Ru_Si at the coincidence-site interface between C54 TiSi<sub>2</sub>(001) and 3C-SiC(111) terminated by Si, preferred site, 1 solute/0.59 nm², 3:7 surface cells, twisted by 10.7°, SiC strained by 1.6% and 1% in plane, shortest axis a and longest c
functional: r2SCAN meta-GGA
remark: an idealized interface, with no sites tried inside the SiC
nearest Si neighbour distance from the Ru solute: 2.39 Å
nearest Ti neighbour distance from the Ru solute: 2.62 Å
net Bader charge of the Ru solute: -0.99 e
Hirshfeld spin moment of the Ru solute: 0.00 μ_B
Voronoi volume V<sub>V</sub> of solute Ru: 13.8 Å^3

Ru substituting for Mo at the tetragonal MoSi<sub>2</sub>(110)/Ti-terminated TiN(111) coincidence interface, site of lowest segregation energy, one solute atom per 0.71 nm², near-coincidence match of 4:9 surface cells, in-plane rotation 0.1°, misfit accommodated by straining TiN 0.9% and 0.6%
functional: r2SCAN meta-GGA
remark: an idealized interface, with no sites tried inside the TiN
nearest Si neighbour distance from the Ru solute: 2.42 Å
nearest Ti neighbour distance from the Ru solute: 2.56 Å
nearest Mo neighbour distance from the Ru solute: 3.04 Å
net Bader charge of the Ru solute: -1.07 e
Hirshfeld spin moment of the Ru solute: 0.00 μ_B
Voronoi volume V<sub>V</sub> of solute Ru: 13.4 Å^3